DSH run on tetragonal ordered Sn0.5Ge0.5Se2 in P-42c, no. 112, neutral vacancy on the Se sublattice, cell size N_atoms = 24 finished: theoretical widest DOS gap near the Fermi level EF = 1.730 eV, theoretical electronic gap between occupied and empty levels = 1.730 eV
HSE06 run on NaLiTe in P-62m, Bi substituting for Te (next to 6 Li and 3 Na), 5.56% Bi (remark: doubtful: the k-mesh, or the interpolation on it, may be too coarse) finished: theoretical widest DOS gap near the Fermi level EF = 2.035 eV